Simulation summary

When Mg7In2Ga2 [C2/m] is calculated with MS0, the DOS near EF (about ±0.4 eV) is 0.344 states/eV per atom.

Experimentally, Ag0.5Au0.5 (alloy, Fm-3m) has a formation enthalpy of -0.95 kcal/mol (solid solution). When AuAg [Pmma] is calculated with rev-vdW-DF2 (remark: doubtful: it includes the strain energy of another functional's geometry), the formation energy from the elements is -0.06 eV per atom.

We ran hybrid DFT (HSE06) on K2Na2CuPdS4 [Cm] (remark: doubtful: it includes the strain energy of another functional's geometry) and found that its formation energy from the elements is -0.88 eV per atom.

When a (001)-oriented film of La3Ga2Ge4 (approximately 8 Å thick, indexed in the ordered unit cell, with Sn on the outermost Ga sites) is calculated with DFT (PBEsol), the calculated E_gap is 0.00 eV.

We ran HSE03 on the (001) surface of orthorhombic CaZrO3 [Pnma] (11.1 Å film) (remark: doubtful: it includes the strain energy of another functional's geometry) and found that its E_surf is 1.20 J/m².

We ran hybrid DFT (HSE06) on the (0001) face of MoIr3 [P63/mmc] (8.7 Å thick film) (remark: doubtful: it includes the strain energy of another functional's geometry) and found that its E_surf is 2.92 J/m².

When a (101)-oriented film of Zr6C2N (~10 Å slab cut parallel to the {301} planes of the tetragonal parent structure) is calculated with hybrid DFT (HSE06), the calculated E_gap is 0.00 eV.

We ran DFT (PBEsol) on Ir3Zn2Ga [Cmmm] and found that its mean atomic volume is 13.5 Å³/atom.